DFT results

Task: estimate the r2SCAN+rVV10 result for C8H18Cl4N2O4Pt (space group P21/c).
Answer: minimum hydrogen–oxygen bond distance d_min 0.99 Å, minimum nitrogen–hydrogen bond distance d_min 1.03 Å, minimum hydrogen–carbon bond distance d_min 1.09 Å, minimum carbon–oxygen bond distance d_min 1.22 Å, minimum hydrogen–chlorine bond distance d_min 2.08 Å and minimum platinum–chlorine bond distance d_min 2.30 Å

Q: What does DFT (r2SCAN) give for Ga8Rh3Sr3 (space group Immm)?
A: The minimum rhodium–gallium bond distance d_min is 2.52 Å and the minimum strontium–gallium bond distance d_min is 3.14 Å.

Task: estimate the DFT (r2SCAN) result for GaRhSc2 (space group Fm-3m).
Answer: minimum scandium–gallium bond distance d_min 2.84 Å and minimum scandium–rhodium bond distance d_min 2.84 Å

Q: What does DFT (r2SCAN) give for EuMo6Se8 (space group R-3)?
A: The minimum molybdenum–selenium bond distance d_min is 2.52 Å and the minimum europium–selenium bond distance d_min is 2.93 Å.

Task: estimate the r2SCAN+U+rVV10 result for NiO6S2 (space group R3).
Answer: minimum sulfur–oxygen bond distance d_min 1.46 Å and minimum nickel–oxygen bond distance d_min 2.11 Å

Q: What does DFT (r2SCAN) give for AgAl3Fe2 (space group P4/mmm)?
A: The minimum iron–aluminum bond distance d_min is 2.45 Å and the minimum silver–aluminum bond distance d_min is 2.81 Å.

Task: estimate the r2SCAN+rVV10 result for Sb2Se (space group C2/m).
Answer: minimum antimony–selenium bond distance d_min 2.63 Å and Sb–Sb nearest-neighbor distance 3.05 Å

Task: estimate the DFT (r2SCAN) result for Cu2RhZr (space group I4/mmm).
Answer: Cu–Cu nearest-neighbor distance 2.65 Å and minimum zirconium–rhodium bond distance d_min 2.65 Å

Q: What does DFT (r2SCAN) give for CTe3Zr3 (space group P21/m)?
A: The minimum zirconium–carbon bond distance d_min is 2.29 Å and the minimum zirconium–tellurium bond distance d_min is 2.83 Å.

Q: What does DFT (r2SCAN) give for CuFeGe (space group P4/nmm)?
A: The minimum copper–germanium bond distance d_min is 2.42 Å and the Fe–Fe nearest-neighbor distance is 2.55 Å.

Q: What does r2SCAN+rVV10 give for Na2CaNpSe4 (space group P2/m)?
A: The minimum neptunium–selenium bond distance d_min is 2.79 Å, the minimum calcium–selenium bond distance d_min is 2.93 Å and the minimum sodium–selenium bond distance d_min is 2.95 Å.

Task: estimate the DFT (r2SCAN) result for LaRhPN (space group P4/nmm).
Answer: minimum phosphorus–nitrogen bond distance d_min 1.68 Å, minimum rhodium–phosphorus bond distance d_min 2.35 Å and minimum lanthanum–nitrogen bond distance d_min 2.47 Å

Q: What does DFT (r2SCAN) give for La4Ru3C5 (space group C2/m)?
A: The C–C nearest-neighbor distance is 1.34 Å, the minimum ruthenium–carbon bond distance d_min is 1.94 Å and the minimum lanthanum–carbon bond distance d_min is 2.56 Å.

Q: What does r2SCAN+rVV10 give for Ag2HfK2Te4 (space group C222)?
A: The minimum hafnium–tellurium bond distance d_min is 2.74 Å, the minimum silver–tellurium bond distance d_min is 2.80 Å and the minimum potassium–tellurium bond distance d_min is 3.72 Å.

Q: What does DFT (r2SCAN) give for KO6Rb4Re (space group C2/m)?
A: The minimum rhenium–oxygen bond distance d_min is 1.89 Å, the minimum potassium–oxygen bond distance d_min is 2.61 Å and the minimum rubidium–oxygen bond distance d_min is 2.72 Å.

Q: What does DFT (r2SCAN) give for LaY3Ag2 (space group P4/mmm)?
A: The minimum yttrium–silver bond distance d_min is 3.12 Å and the La–La nearest-neighbor distance is 3.63 Å.

Task: estimate the r2SCAN+U result for InNiO6Pu (space group P-31c).
Answer: minimum plutonium–oxygen bond distance d_min 2.01 Å, minimum nickel–oxygen bond distance d_min 2.05 Å and minimum indium–oxygen bond distance d_min 2.18 Å

Q: What does r2SCAN+U give for manganese(II) fluoride (space group Pa-3)?
A: The minimum manganese–fluorine bond distance d_min is 2.14 Å.

Task: estimate the DFT (r2SCAN) result for Mo2Co3Ga (space group P63/mmc).
Answer: Co–Co nearest-neighbor distance 2.28 Å, minimum cobalt–gallium bond distance d_min 2.43 Å and minimum molybdenum–cobalt bond distance d_min 2.77 Å

Task: estimate the DFT (r2SCAN) result for Sc2RuIn3 (space group P63/mmc).
Answer: minimum ruthenium–indium bond distance d_min 2.76 Å and minimum scandium–indium bond distance d_min 3.14 Å

Task: estimate the DFT (r2SCAN) result for Er2Zn17 (space group R-3m).
Answer: Zn–Zn nearest-neighbor distance 2.50 Å and minimum erbium–zinc bond distance d_min 3.04 Å

Q: What does r2SCAN+rVV10 give for Ac2CeK3Se6 (space group C2/m)?
A: The minimum cerium–selenium bond distance d_min is 3.01 Å, the minimum actinium–selenium bond distance d_min is 3.11 Å and the minimum potassium–selenium bond distance d_min is 3.32 Å.

Task: estimate the r2SCAN+rVV10 result for I6RuZr (space group P31m).
Answer: minimum ruthenium–iodine bond distance d_min 2.73 Å and minimum zirconium–iodine bond distance d_min 2.81 Å

Q: What does DFT (r2SCAN) give for CaGdO2 (space group R-3m)?
A: The minimum calcium–oxygen bond distance d_min is 2.40 Å and the minimum gadolinium–oxygen bond distance d_min is 2.44 Å.